{"formula": "RuCu5", "sg": "C2/m", "xc": "rMS-RPBEl", "density of states within about 0.2 eV of the Fermi energy [states/eV per atom]": 0.481}
{"formula": "UBC", "sg": "Cmcm", "xc": "SG4", "density of states within about 0.2 eV of the Fermi energy [states/eV per atom]": 1.164}
{"formula": "Sr2In3", "sg": "Fdd2", "xc": "r2SCAN meta-GGA", "density of states within about 0.2 eV of the Fermi energy [states/eV per atom]": 0.497}
{"formula": "orthorhombic FeCoPI", "sg": "Pmm2", "case": "2D sheet, 2 layers", "xc": "DFT-LDA", "density of states within about 0.2 eV of the Fermi energy [states/eV per atom]": 0.605}
{"formula": "orthorhombic La₄SbSe₂S", "sg": "Imma", "case": "(110) slab, 9.1 Å film", "xc": "HSE06 hybrid DFT", "density of states within about 0.2 eV of the Fermi energy [states/eV per atom]": 0.341}
{"formula": "tetragonal copper vanadium sulfide (Cu₂VS₄)", "sg": "P-42m", "case": "2D sheet, 1 layer", "xc": "rVV10", "density of states within about 0.2 eV of the Fermi energy [states/eV per atom]": 0.981}
{"formula": "rhombohedral Ir-Rh-Co-Ni compound IrRhCoNi", "sg": "R3m", "case": "(11-20) slab, 6.6 Å film", "xc": "HSE06 hybrid DFT", "density of states within about 0.2 eV of the Fermi energy [states/eV per atom]": 0.389, "degree of spin polarisation around EF [%]": 12.72, "maximum atom-resolved spin moment [Bohr magnetons]": 2.270}
{"formula": "hexagonal Zr-Co-Al-Sn compound Zr₃CoAl₃Sn₂", "sg": "P-62m", "case": "(10-10) slab, 12.1 Å film", "xc": "HSE06 hybrid DFT", "density of states within about 0.2 eV of the Fermi energy [states/eV per atom]": 0.322, "degree of spin polarisation around EF [%]": 11.36, "maximum atom-resolved spin moment [Bohr magnetons]": 1.292}
{"formula": "tetragonal Nb-Ru compound Nb₅Ru₃", "sg": "P4/mmm", "xc": "r²SCAN-L", "density of states within about 0.2 eV of the Fermi energy [states/eV per atom]": 1.169}
{"formula": "orthorhombic cobalt silicide (CoSi)", "sg": "Pnma", "case": "(100) slab, 7.9 Å film", "xc": "rMS-RPBEl", "density of states within about 0.2 eV of the Fermi energy [states/eV per atom]": 0.491, "degree of spin polarisation around EF [%]": 2.25, "maximum atom-resolved spin moment [Bohr magnetons]": 1.108}
{"formula": "Hf-Ag-Zn compound HfAgZn", "case": "thin film exposing the (10-10) face, about 13 Å thick (on the ordered crystal's own axes), with Cu for the outermost Ag", "xc": "HSE06 hybrid DFT", "density of states within about 0.2 eV of the Fermi energy [states/eV per atom]": 0.619}
{"formula": "orthorhombic Y-Hf-Ni-Al compound YHfNi₂Al₄", "sg": "Amm2", "case": "(010) slab, 8.1 Å film", "xc": "r2SCAN meta-GGA", "density of states within about 0.2 eV of the Fermi energy [states/eV per atom]": 0.522}